crystal	system	method	remark	segregation energy relative to a substitutional site in bulk Cu (negative = favorable segregation) [eV]
manganese impurity at the CSL Σ9 (114)[1-10] symmetric tilt boundary in fcc copper	substitutional at the most compressed Cu site, one solute per 1.08 nm²	r²SCAN	this method missed its lab check	0.09